tetragonal Ba16 La1 Mo8 O48 Sc7 in I4/mmm, tetragonal by r2SCAN+U (remark: the magnetic order is undecided) → largest atomic moment 0.53 μB, magnetisation 0.04 T, lead of parallel spins over the best other order -12 meV per magnetic atom
tetragonal Ga2 Sc5 Tl1 in I4/mcm, tetragonal by r2SCAN+rVV10 (remark: the magnetic order is undecided) → largest atomic moment 0.15 μB, magnetisation 0.09 T, size of the spin polarisation at Fermi level 13 %
orthorhombic Fe1 Sc1 Si1 in Pnma, orthorhombic by r2SCAN+rVV10 → largest atomic moment 2.48 μB, magnetisation 0.00 T, size of the spin polarisation at Fermi level 0.00 %, lead of parallel spins over the best other order -31 meV per magnetic atom
monoclinic Mn1 O8 Ta2 Zn2 in C2/c, monoclinic by r2SCAN+rVV10 → largest atomic moment 4.15 μB, magnetisation 0.00 T, lead of parallel spins over the best other order -9 meV per magnetic atom
La2Co2Te in P63/mmc by r2SCAN (remark: the magnetic order is undecided) → largest atomic moment 1.75 μB, magnetisation 0.21 T, size of the spin polarisation at Fermi level 26 %, lead of parallel spins over the best other order 2 meV per magnetic atom
tetragonal Mg2 Sc2 Ti1 in I4/mmm, tetragonal by r2SCAN → largest atomic moment 1.10 μB, magnetisation 0.00 T, size of the spin polarisation at Fermi level 0.00 %, lead of parallel spins over the best other order -107 meV per magnetic atom
Cu16Fe8Si7PSe32 in C2 by r2SCAN (remark: the magnetic order is undecided) → largest atomic moment 3.28 μB, magnetisation 0.00 T, lead of parallel spins over the best other order -10 meV per magnetic atom
tetragonal Mn9 O16 Zn3 in P-4m2, tetragonal by HSE06 (remark: the magnetic order is undecided) → largest atomic moment 4.05 μB, magnetisation 0.19 T, lead of parallel spins over the best other order -55 meV per magnetic atom
cubic Fe1 Ge53 in F-43m, cubic by r2SCAN → largest atomic moment 3.08 μB, magnetisation 0.00 T, size of the spin polarisation at Fermi level 0.00 %, lead of parallel spins over the best other order -15 meV per magnetic atom
trigonal Br6 Fe1 Ir1 in P-31c, trigonal by r2SCAN+rVV10 → largest atomic moment 3.89 μB, magnetisation 0.00 T, lead of parallel spins over the best other order -10 meV per magnetic atom
wolframite-type MnMoO4 in P2/c by r2SCAN+rVV10 → largest atomic moment 3.93 μB, magnetisation 0.00 T, lead of parallel spins over the best other order -40 meV per magnetic atom
orthorhombic Be1 Eu1 Gd2 O5 in Pnma, orthorhombic by r2SCAN (remark: the magnetic order is undecided) → largest atomic moment 6.83 μB, magnetisation 0.76 T, lead of parallel spins over the best other order -17 meV per magnetic atom